We ran hybrid DFT (HSE06) on A-site-ordered perovskite Fe4Cu3PrO12 and found that its optical dielectric constant is 7.60, its index of refraction is 2.76, its birefringence Δn is 0.000, its sub-gap reflectivity R is 0.219 and its αe is 33.4 Å³ per formula unit.
When monoclinic calcium rhodium niobium oxide (Ca2RhNbO6) (P21/c) is calculated with DFT (r2SCAN), the optical dielectric constant is 6.40, the ionic dielectric constant ε_ion is 16.1, the index of refraction is 2.53, the birefringence Δn is 0.064, the sub-gap reflectivity R is 0.188 and the αe is 18.0 Å³ per formula unit.
We ran DFT (r2SCAN) on orthorhombic barium hafnium oxide (Ba2HfO4) (Pbam) (remark: has imaginary modes) and found that its optical dielectric constant is 4.05, its index of refraction is 2.01, its birefringence Δn is 0.071, its sub-gap reflectivity R is 0.113, its αe is 14.2 Å³ per formula unit and its highest polar longitudinal optical phonon frequency is 580 cm⁻¹.
When orthorhombic lead titanium oxide (Pb2TiO4) (Pnma) is calculated with DFT (r2SCAN) (remark: has imaginary modes), the optical dielectric constant is 4.80, the index of refraction is 2.19, the birefringence Δn is 0.108, the sub-gap reflectivity R is 0.139, the αe is 16.6 Å³ per formula unit and the highest polar longitudinal optical phonon frequency is 757 cm⁻¹.
Experiment gives Ca[B(OH)4]2·2H2O (P2/c) a refractive index of 1.503 (hexahydroborite, at 589 nm, middle principal value). When hexahydroborite (Ca[B(OH)4]2·2H2O) is calculated with r²SCAN and r²SCAN+rVV10, the optical dielectric constant is 2.37, the ionic dielectric constant ε_ion is 2.60, the index of refraction is 1.54, the birefringence Δn is 0.012, the sub-gap reflectivity R is 0.045 and the αe is 14.6 Å³ per formula unit.
When orthorhombic copper manganese palladium oxide (CuMnPdO4) (Imma) is calculated with PBEsol+U, the optical dielectric constant is 18.9, the ionic dielectric constant ε_ion is 3.82, the index of refraction is 4.34, the birefringence Δn is 0.840, the sub-gap reflectivity R is 0.391 and the αe is 15.6 Å³ per formula unit.
We ran hybrid DFT (HSE06) on monoclinic Ag2B2SeS3 (C2) and found that its optical dielectric constant is 6.87, its index of refraction is 2.62, its birefringence Δn is 0.192, its sub-gap reflectivity R is 0.201 and its αe is 21.2 Å³ per formula unit.
When orthorhombic CaBi2O7B2 (Pnma) is calculated with r²SCAN and r²SCAN+rVV10, the optical dielectric constant is 4.29, the ionic dielectric constant ε_ion is 15.0, the index of refraction is 2.07, the birefringence Δn is 0.158, the sub-gap reflectivity R is 0.122 and the αe is 18.7 Å³ per formula unit.
When rhombohedral gallium chromium fluoride (GaCrF6) (R-3) is calculated with r²SCAN+U and HSE06, the optical dielectric constant is 2.35, the ionic dielectric constant ε_ion is 3.23, the index of refraction is 1.53, the birefringence Δn is 0.014, the sub-gap reflectivity R is 0.044 and the αe is 6.87 Å³ per formula unit.
We ran hybrid DFT (HSE06) on AgPtF6 (P-1) and found that its optical dielectric constant is 3.70, its index of refraction is 1.92, its birefringence Δn is 0.228, its sub-gap reflectivity R is 0.100 and its αe is 12.3 Å³ per formula unit.
When tetragonal niobium(V) oxychloride (P42/mnm) is calculated with r²SCAN and r²SCAN+rVV10 (remark: has imaginary modes), the optical dielectric constant is 4.24, the index of refraction is 2.06, the birefringence Δn is 0.296, the sub-gap reflectivity R is 0.120, the αe is 14.0 Å³ per formula unit and the highest polar longitudinal optical phonon frequency is 809 cm⁻¹.
When trigonal strontium platinum iridium oxide (SrPtIrO6) (P312) is calculated with r²SCAN and HSE06, the optical dielectric constant is 7.00, the ionic dielectric constant ε_ion is 5.83, the index of refraction is 2.65, the birefringence Δn is 0.993, the sub-gap reflectivity R is 0.204 and the αe is 20.2 Å³ per formula unit.
When KHg2(SO3)Cl3 (Cmc21) is calculated with r²SCAN and r²SCAN+rVV10, the optical dielectric constant is 3.28, the index of refraction is 1.81, the birefringence Δn is 0.103, the sub-gap reflectivity R is 0.083, the αe is 21.7 Å³ per formula unit and the highest polar longitudinal optical phonon frequency is 1221 cm⁻¹.
When double perovskite TbNaCs2Cl6 is calculated with hybrid DFT (HSE06), the optical dielectric constant is 2.66, the index of refraction is 1.63, the birefringence Δn is 0.000, the sub-gap reflectivity R is 0.058 and the αe is 25.8 Å³ per formula unit.
We ran DFT (r2SCAN) on BaSrZr2O6 (Cmmm) (remark: has imaginary modes) and found that its optical dielectric constant is 4.36, its index of refraction is 2.09, its birefringence Δn is 0.010, its sub-gap reflectivity R is 0.124, its αe is 18.3 Å³ per formula unit and its highest polar longitudinal optical phonon frequency is 717 cm⁻¹.
As measured, Lu2SiO5 (C2/c) has a refractive index of 1.82 (298 K, Ce-activated). When X1-lutetium orthosilicate is calculated with hybrid DFT (HSE06), the optical dielectric constant is 3.34, the index of refraction is 1.83, the birefringence Δn is 0.023, the sub-gap reflectivity R is 0.086 and the αe is 10.2 Å³ per formula unit.
When triclinic nickel aluminum tungsten oxide (NiAlW2O8) (P1) is calculated with hybrid DFT (HSE06), the optical dielectric constant is 5.41, the index of refraction is 2.33, the birefringence Δn is 0.221, the sub-gap reflectivity R is 0.159 and the αe is 17.6 Å³ per formula unit.
As measured, Ba2GeO4 (orthorhombic, Pnma) has a refractive index of 1.87 (at 589 nm, greatest principal value). When monoclinic barium orthogermanate (P21/c) is calculated with DFT (r2SCAN), the optical dielectric constant is 3.45, the ionic dielectric constant ε_ion is 13.2, the index of refraction is 1.86, the birefringence Δn is 0.045, the sub-gap reflectivity R is 0.090 and the αe is 12.8 Å³ per formula unit.
We ran r²SCAN+U and HSE06 on orthorhombic Sc2MnTeO8 (Cmmm) and found that its optical dielectric constant is 4.81, its ionic dielectric constant ε_ion is 12.1, its index of refraction is 2.19, its birefringence Δn is 0.397, its sub-gap reflectivity R is 0.140 and its αe is 18.0 Å³ per formula unit.
When orthorhombic barium lanthanum chromium oxide (BaLa2CrO5) (Immm) is calculated with hybrid DFT (HSE06), the optical dielectric constant is 4.37, the index of refraction is 2.09, the birefringence Δn is 0.036, the sub-gap reflectivity R is 0.124 and the αe is 18.1 Å³ per formula unit.
When orthorhombic vanadium(III) oxyfluoride (Pmn21) is calculated with hybrid DFT (HSE06), the optical dielectric constant is 4.13, the index of refraction is 2.03, the birefringence Δn is 0.169, the sub-gap reflectivity R is 0.116 and the αe is 4.02 Å³ per formula unit.
When CaCuO2 (P4/mmm) is calculated with PBEsol+U, the optical dielectric constant is 8.63, the ionic dielectric constant ε_ion is 9.43, the index of refraction is 2.94, the birefringence Δn is 1.252, the sub-gap reflectivity R is 0.242 and the αe is 7.94 Å³ per formula unit.
We ran hybrid DFT (HSE06) on PrPO4 (P21/c) and found that its optical dielectric constant is 3.17, its index of refraction is 1.78, its birefringence Δn is 0.065, its sub-gap reflectivity R is 0.079 and its αe is 7.52 Å³ per formula unit.
When orthorhombic lithium strontium antimonide (LiSrSb) (Pnma) is calculated with hybrid DFT (HSE06), the optical dielectric constant is 8.55, the index of refraction is 2.92, the birefringence Δn is 0.045, the sub-gap reflectivity R is 0.241 and the αe is 13.9 Å³ per formula unit.